Computed values

crystal; space group; method; result
F5 O2 Y3; Pnma; DFT (r2SCAN); static relative permittivity 12.6
Ba2 Ge1 S10 Sb4; P4₂/mbc; r2SCAN+rVV10 and r2SCAN; "frequency ω of the strongest infrared-active mode 192 cm^-1; I_IR of the strongest band 1609 km/mol; sum of IR intensities 7428 km/mol; maximum polar-mode LO frequency ω_LO 401 cm^-1"